Simulation summary

a single Mn adatom on Pd(111); PBEsol; nearest Pd neighbor distance at the minimum-energy binding site: 2.45 Å; adatom z coordinate at its ground-state site, with the clean surface's topmost atom at z = 0: 1.83 Å; net atomic charge from Bader analysis at the most stable site: 0.72 e; Hirshfeld spin moment (absolute value) of the adsorbed atom at its global-minimum adsorption site: 4.49 μB; hcp versus fcc hollow energy difference, hcp minus fcc: -0.017 eV
isolated W adatom on 2 ML of pseudomorphic Pd on Ru(0001); r2SCAN+rVV10 (remark: the added element's arrangement is assumed); shortest interatomic distance to Pd at the top of the lowest hopping barrier: 2.29 Å; adatom z coordinate at the saddle point of the easiest hop, with the clean surface's topmost atom at z = 0: 1.56 Å; q<sub>Bader</sub> at the saddle point of the easiest hop: 0.89 e; unsigned Hirshfeld spin moment of the adatom in the transition state for the easiest hop: 0.90 μB